Computed values

Na₂Al₂O₇B₂ [P3̄1c, trigonal]
functional: r²SCAN
ρ: 2.53 g/cc
observed: density 2.532 g/cm³ (trigonal, powder, calculated from X-ray cell, X-ray Rietveld refinement)